First-principles data

formula & space group & system & theory & remark & result \\
\hline
tetragonal Sr$_3$Te$_2$S & I4/mmm & Li-on-Sr substitution (Li$_\text{Sr}$), 2a position with (x, y, z) = (0, 0, 0) & r2SCAN+rVV10 with HSE06 band edges & further charges may be stable & zero phonon line (electron capture at charge 0) 2.28 eV; relaxation energy (electron capture at charge 0) 0.46 eV; mean phonon energy (electron capture at charge 0) 21 meV; lower bound on the Huang Rhys factor (electron capture at charge 0) 21.8; classical barrier to nonradiative capture (electron capture at charge 0) 1.81 eV; emission peak if radiative (electron capture at charge 0) 1.82 eV \\
rhombohedral Ba$_2$MgC$_6$O$_6$N$_6$ & R-3 & O vacancy (V$_\text{O}$) & r2SCAN with HSE06 band edges & further charges may be stable & zero phonon line (electron capture at charge +1) 3.41 eV; relaxation energy (electron capture at charge +1) 1.38 eV; mean phonon energy (electron capture at charge +1) 115 meV; classical barrier to nonradiative capture (electron capture at charge +1) 0.74 eV; emission peak if radiative (electron capture at charge +1) 2.03 eV; emission width at 300 K (electron capture at charge +1) 0.95 eV \\
monoclinic Ca$_{11}$Al$_{14}$O$_{32}$ & C2 & Al vacancy (V$_\text{Al}$), 2a position with (x, y, z) = (0, 0.74, 0) & r2SCAN with HSE06 band edges & further charges may be stable & zero phonon line (electron capture at charge 0) 3.09 eV; relaxation energy (electron capture at charge 0) 0.99 eV; mean phonon energy (electron capture at charge 0) 66 meV; lower bound on the Huang Rhys factor (electron capture at charge 0) 14.9; classical barrier to nonradiative capture (electron capture at charge 0) 1.12 eV; emission peak if radiative (electron capture at charge 0) 2.10 eV \\
monoclinic Al$_2$Se$_3$ & Cc & Ti-on-Al substitution (Ti$_\text{Al}$), 4a position with (x, y, z) = (0.03, 0.25, 0.5) & r2SCAN+rVV10 with HSE06 band edges & - & zero phonon line (electron capture at charge +1) 1.89 eV; relaxation energy (electron capture at charge +1) 0.31 eV; mean phonon energy (electron capture at charge +1) 33 meV; lower bound on the Huang Rhys factor (electron capture at charge +1) 9.4; classical barrier to nonradiative capture (electron capture at charge +1) 1.98 eV; emission peak if radiative (electron capture at charge +1) 1.57 eV \\